According to r2SCAN+D3(BJ), Li3Au3HF5 [Cm] (remark: doubtful: it includes the strain energy of another functional's geometry) has a ΔH_mix relative to LiAuH2 (R-3m) and LiAuF2 (R-3m) of -52.56 meV per atom.